1. Ti2NbMo [F-43m, No. 216]: DFT (PBE) density 7.02 g/cm³, energy above competing phases 29 meV/atom, cohesive energy 5.98 eV/atom, states at Fermi level 1.78 per eV per atom
2. BaMgCu2P2 [P-3m1, No. 164]: DFT (r2SCAN) density 5.18 g/cm³, cohesive energy 3.75 eV/atom, states at Fermi level 0.073 per eV per atom
3. Mg6Bi2PN [Fm-3m, No. 225]: r2SCAN+rVV10 volume 20 Å³ per atom
4. LiVSe2 [P-3m1, No. 164]: r2SCAN+rVV10 (remark: the magnetic order is undecided) largest atomic moment 1.84 μB, magnetisation 0.32 T, size of the spin polarisation at Fermi level 100 %, lead of parallel spins over the best other order 3 meV per magnetic atom
5. Li2PbGeS4 [I-42m, No. 121]: hybrid DFT (HSE06) net moment 0.0 μB per atom
6. Yb3AsN [Pm-3m, No. 221]: DFT (r2SCAN) shear modulus 51.4 GPa, Young's modulus 125 GPa
7. Zr3Cd [P6_3/mmc, No. 194]: DFT (r2SCAN) density 7.20 g/cm³, cohesive energy 4.57 eV/atom, states at Fermi level 0.904 per eV per atom
8. Mo5SiB2 T2 phase, no spin: DFT (r2SCAN) density 8.74 g/cm³, cohesive energy 6.07 eV/atom, states at Fermi level 0.57 per eV per atom [expt.: Mo5SiB2 (T2, tetragonal D8, I4/mcm): density 8.8 g/cm³]